According to r2SCAN+rVV10, Cs8Bi2S (Immm, #71) has a volume of 48 Å³ per atom.
At the r²SCAN level, Sr2MgPd4Ga3 (P-4m2, #115) shows a bulk modulus of 80 GPa.